HCHO adsorbate on the Si/Ti-terminated Ti5Si3(0001) facet / detailed balance with unit sticking on rev-vdW-DF2 (remark: this method missed its lab check on binding energies; the program warned about an electronic state) / log10(kd/s⁻¹) for desorption at 200 °C: -15.5 / log10(kd/s⁻¹) for desorption at 300 °C: -9.8 / log10(kd/s⁻¹) for desorption at 400 °C: -5.9
amorphous Y2Si2O7, reaction Si-O + NH3 → Si-NH2 + H-O of one molecule with one Si-O bond, at one 1.61 Å bond picked for a low transition state, with the attacked Si bonded to 4 O, and the leaving O to 1 Si and 2 Y at angles of 88° and 141° to the bond / transition-state theory on r2SCAN+rVV10 (remark: not checked against measurements; a learned potential made the glass; other bonds change too; the highest of 2 saddles; includes the molecule's move from another atom, where it may react more easily; the attacked bond doesn't fully break; no tunnelling or back reaction) / log10 of the pre-exponential factor in s⁻¹ at 25 °C, including the zero-point contribution: 14.4 / log10 of the pre-exponential factor in s⁻¹ at 400 °C, including the zero-point contribution: 13.8 / log10 of the pre-exponential factor in s⁻¹ at 900 °C, including the zero-point contribution: 13.6
dissociation step *CCHC(CC)CC → *CCHCCC + *C2 on the (110) facet of RuAl terminated by both Al and Ru / rev-vdW-DF2 / carbon–carbon distance in the transition structure (bond being broken): 2.29 Å / magnitude of the TS imaginary frequency with the slab atoms held fixed: 345 cm^-1 / Bader charge on the adsorbate in the transition state (net): -3.16 e / ZPVE correction to the forward barrier height: -0.07 eV
a-HfO2 functionalized with OH at 6.7 groups/nm², Si atom (bonded to 3 Cl and Si) of intact adsorbed Si2Cl6, areal coverage of 0.84 per square nanometer / PBEsol ΔSCF on r2SCAN+rVV10 geometries (remark: its lab check passed, but had no case like this; one small patch, and a learned potential made the glass; at best metastable, as a reacted form is lower) / Si 2p3/2 core ionization energy (relative to the vacuum level of the surface with no adsorbate, calibrated using one experimental peak): 106.36 eV
pristine GaN(10-10), etch step *NH2 + *NH → *N + NH3(g) (NH3 forming from NH2 and a neighbouring NH; once the site has reacted with 3 HBr), 0.99 nm² slab model / rev-vdW-DF2//r2SCAN+rVV10 (remark: not checked against measurements; the initial surface may have a lower form) / activation energy: 3.02 eV / ΔE‡_rev (adsorbed products → TS): 0.59 eV
a single Mg adatom on Si(111), with one CH3 on each top Si atom / r2SCAN+rVV10 (remark: this method missed its lab check on metal adatoms) / adsorption energy from the free atom, in one structure with a surface group's bond to H opened: 0.023 eV
anatase (TiO2), Mn dopant on a Ti site, total magnetic moment 2 μB for q = +1 and 3 μB for q = 0 / HISS (remark: the same atoms are lower as another defect; the spin is unsure; may be a broken-symmetry spin state) / ΔQ (+1/0): 2.43 amu^½ Å / maximum displacement of any atom between the q = +1 and q = 0 geometries: 0.25 Å
cubic rocksalt (B1) Zn0.67Mg0.33O doped with yttrium on 12.5% of the cation sites, charge-balanced by vacancies on 6.25% of the cation sites, zero external stress, random alloy modelled by one Zn23Mg16Y6O48 SQS / r2SCAN+rVV10 / ECN(Zn): 5.5 / d_mean(Zn), bond length: 2.119 Å / ECN(Mg): 5.8 / d_mean(Mg), bond length: 2.115 Å / ECN(Y): 5.5 / d_mean(Y), bond length: 2.209 Å
cubic Y2O3 (No. 206), Si dopant on an Y site neighboring a N dopant on an O site, charge +3, spin 1/2, on the Y site with 6 O at a mean 2.28 Å, about C1 symmetry, nucleus: O with 4 Y at 2.22 to 2.35 Å, 3.12 Å from the atom with the most spin / DFT-HSE06 / ¹⁷O principal hyperfine coupling constant (smallest in magnitude): -0.23 MHz / oxygen-17 hyperfine interaction tensor eigenvalue with the middle absolute value: -0.36 MHz / ¹⁷O principal hyperfine coupling constant (largest in magnitude): -4.20 MHz / core contribution to the ¹⁷O Fermi contact term: 0.86 MHz
a-ZrSiO4, reaction Si-O + NH3 → Si-NH2 + H-O of one molecule with one Si-O bond, at a representative 1.68 Å Si–O bond, with the attacked Si coordinated by 4 O, and the leaving O by 2 Si and 1 Zr at 87° and 123° to that bond / transition-state theory on r2SCAN+rVV10 (remark: not checked against measurements; a learned potential made the glass; other bonds change too; the search is unsure in glasses with a metal; the highest of 3 saddles; rough, as the saddle's unstable mode wasn't resolved; a higher saddle may lie on the way; no tunnelling or back reaction) / lg r at 400 °C (reaction frequency r per bond in s⁻¹, gas uptake equilibrated at 1 bar): -13.1 / lg r at 900 °C (reaction frequency r per bond in s⁻¹, gas uptake equilibrated at 1 bar): -5.5
gas-phase abstraction Ni(EtCp)2 + CH3 → Ni(cyclo[C(CH2CH2)CHCHCHCH])(EtCp) + CH4 / PW6B95-D3(BJ)//ωB97X-D3(BJ) (remark: the same calculation in ωB97M-V missed its lab check on activation energies; spin-contaminated) / doublet TS enthalpy relative to isolated reactants (T = 298 K): 43.6 kJ/mol
excess Ta atom in non-crystalline Hf41Si11N48, relaxation started from the biggest holes in the network, averaged over sites / DFT-r2SCAN (remark: a learned potential made the glass) / Bader partial charge of tantalum at rest, not at the saddle point: 1.46 e / VB(Ta), relaxed site: 14.9 Å³ / μ(Ta) at the equilibrium site: 0 Bohr magnetons / distance from Ta to its nearest neighbor at rest: 2.07 Å
α-Al2O3, Ge dopant on an Al site, total magnetic moment 1 μB for q = -2 and 0 μB for q = -3 / DFT-HSE06 (remark: one charge is never the lowest (negative U); such values missed their lab check) / E(q = -2, Req of q = -3) − E(q = -2, Req of q = -2): 1.63 eV / SHR in charge state -2, from the geometry of charge state -3: 36 / 1D effective phonon energy ħΩ, charge -2, -2/-3 CCD: 38 meV / E(q = -3, Req of q = -2) − E(q = -3, Req of q = -3): 1.65 eV / SHR in charge state -3, from the geometry of charge state -2: 35 / 1D effective phonon energy ħΩ, charge -3, -2/-3 CCD: 40 meV
hydroxylated α-cristobalite SiO2(101) (single silanols, 4.9 OH/nm²), band of the Si-O stretch of OH bonded to Si (mixed with the bend of OH bonded to Si; motion of the slab's own bonds; 5 modes per cell) at the reacting site before the step O-H* + RuCp2 → O-Ru(C5H5)* + CpH, A_cell = 1.6 nm² / r2SCAN+rVV10 (remark: not checked against measurements) / IR band intensity per simulation cell (electric field along the surface normal): 370 km/mol
hydroxylated hexagonal La2O3(0001), with 10.0 OH per nm², Cl atom (in Cl3Ti; bonded to Ti) of the adsorbed product of the step O-H* + TiCl4 → O-TiCl3* + HCl, coverage 0.83 per nm² / HSE06 ΔSCF on r2SCAN+rVV10 geometries (remark: not checked against measurements; one of several forms of this termination; the surface is metastable, as it has a lower form; the product may have lower forms; a little less sure, as it converged slowly) / ΔBE(Cl 2p3/2) vs. Cl bonded to Ti in TiCl4(g): -4.42 eV
a single Mg adatom on Ta(100) / RPBE (remark: the same calculation in r2SCAN+rVV10 missed its lab check on metal adatoms) / adsorption energy relative to the free atom (negative = bound): -1.320 eV
C at the Σ11 (332)[1-10] symmetric tilt grain boundary in bcc W, interstitial, 4.25 solute atoms per nm² / PBEsol + Landauer transport (remark: the same calculation in r2SCAN missed its lab check on pure metals' clean boundaries; the functionals differ widely on the added resistance; may not be converged) / additional specific resistance due to the solute: -0.020 fΩ m² / specific resistance: 1.52 fΩ m² / mean electron reflection probability: 58.4 % / G/A (Landauer): 0.3840 ×10¹⁵ S/m²
lone Rh adatom at a step of Pt(100) whose edge runs along a close-packed row / transition-state theory on r2SCAN+rVV10 (remark: this method missed its lab check on barriers; functionals disagree on its spin) / edge-diffusion jump rate per path along the base of the step at 25 °C: 1.2 s⁻¹ / edge-diffusion jump rate per path along the base of the step at 100 °C: 390 s⁻¹ / edge-diffusion jump rate per path along the base of the step at 250 °C: 290000 s⁻¹ / edge-diffusion jump rate per path along the base of the step at 400 °C: 1.2e+07 s⁻¹
OH* → H* + O* step on Si-terminated Mo3Si(110) carrying a preadsorbed silicon density of 17.7 per nm², lateral cell area: 1.35 nm² / optB88-vdW//rev-vdW-DF2 (remark: not checked against measurements; the surface itself rearranges; the layer rearranges into a lower form than its reference; the search may have missed a lower arrangement of the layer) / energy change of the surface reaction, each species adsorbed on its own: -0.85 eV
a-In–Ga–Zn–O with cation ratio In:Ga:Zn = 4:1:1, O atom (bonded to 2 In and 1 Ga; 2.51 Å from the defect) at an O vacancy (charge +2; the missing O was bonded to 2 In and 1 Zn; nearest metals Zn at 1.9 Å, In at 1.9 Å, In at 2.3 Å, In at 3.1 Å and In at 3.2 Å) / DFT-r2SCAN (remark: such values missed their lab check; a learned potential made the glass) / ¹⁷O QCC (C_Q): 5.25 MHz / ηQ: 0.48
ScAl7N8 (Cm), Re on Al's site, an ordered alloy, on the 2a site with 4 N neighbours at a mean 1.91 Å / DFT-HSE06 (remark: a charge may not be stable; the carriers may be the host's own) / maximum stable charge state: 4 e
amorphous InGaZnO4 of low density (5.53 g/cm³), O atom (of a hydroxyl; neighbours Ga at 1.94 Å (which has 4 O), Zn at 2.08 Å (4 O), Zn at 2.11 Å (4 O); H at 0.986 Å; 0.99 Å from the defect) at interstitial H (charge +1; as a hydroxyl; nearest metals Zn at 2.5 Å, Ga at 2.5 Å, Zn at 2.5 Å, Ga at 2.7 Å and Zn at 3.0 Å), 1 eV broadening, energy scale calibrated to ZnO's measured peak / r2SCAN with half a core hole (remark: such values missed their lab check; a learned potential made the glass) / onset energy of the oxygen K-edge NEXAFS spectrum at the 0.25 Mb level: 534.65 eV / centroid energy of the O K-edge absorption spectrum between 528 and 548 eV: 540.18 eV / energy position E_max of the only O K-edge XAS maximum: 539.2 eV
amorphous In-Zn-O with In:Zn = 1:3, In atom (with a share of the trapped electrons; neighbours O at 2.19, 2.21, 2.24 and 2.36 Å; H at 2.32 Å; nearest metal In at 2.88 Å; 2.06 Å from the defect) at an O vacancy holding one H (charge -1; as H on metal; the missing O was bonded to 2 In and 1 Zn; nearest metals Zn at 1.9 Å, In at 2.1 Å, In at 2.2 Å, Zn at 2.6 Å and Zn at 2.9 Å) / DFT-r2SCAN (remark: such values missed their lab check, which had only other elements; a learned potential made the glass; it may ionize in a larger cell; metals trap two of the electrons, and in HSE06 such forms are almost never as stable as charge +1) / ¹¹⁵In quadrupolar coupling constant C_Q: 232 MHz / ηQ: 0.26
WC (No. 187), vacancy-mediated migration of Ta, on the W sublattice, in a pair with one W vacancy / optB86b-vdW on r2SCAN geometries (remark: not checked against measurements; activation energies built on it missed their lab check) / migration barrier within the (001) plane: 3.96 eV / upper bound on the migration barrier for three-dimensional diffusion: 4.04 eV / highest transition-state energy among the impurity hops, referenced to the ground-state impurity–vacancy complex: 3.18 eV
wurtzite AlN (P63mc), Sc on Al's site next to Si on Al's site, charge -1, atom: Sc with 4 N at 2.05 to 2.16 Å and 1 Si at 2.59 Å, part of the defect / r2SCAN ΔSCF (remark: such values missed their lab check, which had only other elements) / Sc 2p XPS chemical shift vs. Sc on the Al site (q = 0): -1.69 eV / initial-state Sc 2p binding-energy shift with respect to the Sc_Al defect with charge 0: -1.25 eV / Sc 2p XPS shift due to final-state effects (referenced to scandium substituting for aluminum in the 0 charge state): -0.44 eV
4H-SiC (P63mc), Ag on Si's site, 4H polytype, charge +1, spin 1, on the hexagonal site of Si, about C1 symmetry, nucleus: Si with 4 C at 1.86 to 1.89 Å, 1.86 Å from the atom with the most spin / DD-PBE0 on HSE06 geometries / local spin population from Voronoi analysis: 0.008 electrons
interstitial O near the HfO2/Si(001) interface, 0.9 Å deep on the Si side of interface 2, lower Si(001)/HfO2, 2 Si bonds at q = 0, 2 Si bonds at q = -2 / DFT-r2SCAN (remark: one site in one model; one charge is only metastable; the defect moves or rebonds away from this site; the same calculation in HSE06 missed its lab check) / thermodynamic charge-state transition energy (0/-2) from the top of the silicon valence band: 1.27 eV
Rh(111) (clean surface), Si atom (in Cl3Si; bonded to 3 Cl, and to 2 Rh of the surface) of the adsorbed product of the step SiCl4 → SiCl3* + Cl*, areal coverage of 1.01 per square nanometer / r2SCAN ΔSCF on r2SCAN+rVV10 geometries (remark: its lab check passed, but had no case like this; the product may have lower forms) / Si 2p3/2 binding energy (referenced to the Fermi level, calibrated to one measured line): 101.45 eV
gas-phase abstraction by OH from Ir(EtCp)(CO)2, giving Ir(cyclo[C(CH2CH2)CHCHCHCH])(CO)2 and H2O / r2SCAN-D4//ωB97X-D3(BJ) (remark: the same calculation in ωB97M-V missed its lab check on transition metals' reaction enthalpies) / reaction enthalpy ΔHr (298 K): -75.5 kJ/mol
reaction MoCp2Cl2* → MoCp2Cl* + Cl* on Mo(110) precovered with 3.4 C2H5 per nm², lateral cell area: 1.75 nm² / harmonic transition-state theory on r2SCAN+rVV10//rev-vdW-DF2 (remark: the same calculation in rev-vdW-DF2 missed its lab check on clean surfaces' barriers; an adsorbed state may be short-lived; it may split as it lands; may be too fast, as any rise to the separated fragments isn't counted) / base-10 logarithm of the forward reaction rate constant in s⁻¹ at 200 °C: 8.6 / base-10 logarithm of the forward reaction rate constant in s⁻¹ at 300 °C: 9.3 / base-10 logarithm of the forward reaction rate constant in s⁻¹ at 400 °C: 9.7
aqueous half-reaction [NiCl(H2O)5]²⁺ + e⁻ ⇌ [NiCl(H2O)5]⁺ / ωB97M-V/SMD//B3LYP-D4 with no outer waters and a literature proton hydration energy (remark: this method missed its lab check; the method's mean absolute error on like measurements is 0.49 V; spin-contaminated) / standard electrode potential vs SHE: 3.33 V
bare Ir(111), band of the scissor of SiH2 bonded to three Ir (one mode per cell) at the reacting site before the step SiH3* → SiH2* + H* (earlier: SiH4 dissociates at its bond to H), 1.0 nm² cell / rev-vdW-DF2 (remark: not checked against measurements; one H had left the Si atom beforehand, which the equation doesn't show) / IR band intensity per simulation cell (electric field along the surface normal): 48 km/mol